DFT results

Crystal & Case & Theory & Remark & Nuclear quadrupole coupling constant CQ of ⁴⁷Ti [MHz] \\
\hline
anatase titanium dioxide & N replacing O complexed with N replacing O, charge +1, spin 1/2, about Cs symmetry, nucleus: Ti with 4 O at 1.84 to 1.93 Å and 2 N at 1.90 to 2.23 Å, 2.23 Å from the atom with the most spin & PBEsol on HSE06 geometries & not checked against measurements; this charge is never the stable one & 6.91 \\